Computed values

r2SCAN meta-GGA gives stannite copper zinc germanium sulfide a shear modulus of 37 GPa and an elastic modulus (E) of 97 GPa.
r2SCAN meta-GGA gives NdCu2BS4(11-22) surface (space group P3_121) a surface energy σ of 0.62 J/m^2.
r²SCAN+rVV10 gives CdSn<sub>2</sub>O<sub>5</sub> (space group Cmcm) a volume per atom of 13.9 A^3/atom.
r2SCAN meta-GGA gives TlLa2VMo2O12 (space group P4/nbm) a total magnetic moment per atom of 0.00 μB per atom.
r2SCAN meta-GGA gives Ba<sub>2</sub>Pb (space group Fm-3m) a volume per atom of 50.9 A^3/atom.
r2SCAN meta-GGA gives Gd<sub>2</sub>Si<sub>2</sub>O<sub>7</sub> (space group P2<sub>1</sub>/c) an absorption length at 30.4 nm (TDDFT) of 14.1 nm, an absorption length at 58.4 nm (TDDFT) of 6.9 nm, a TDDFT reflectance at 30.4 nm of 2.14 % and a TDDFT reflectance at 58.4 nm of 11.3 %.
r2SCAN meta-GGA predicts that the (010) surface of Ba3TeO6 (space group P-1) has a surface energy σ of 0.97 J/m^2.
r²SCAN+U gives delafossite CuAlO<sub>2</sub> (space group R-3m) (temperature: 300) a four-phonon contribution to the total scattering rate of heat-carrying phonons at 300 K (BTE, r2SCAN+U) of 9.3 % and a r2SCAN+U BTE phonon MFP at 50% thermal conductivity accumulation at 300 K of 80.1 nm.